Task: estimate the r2SCAN meta-GGA result for Nb₂Ru (C2/m, monoclinic).
Answer: volume 16.6 Å³/atom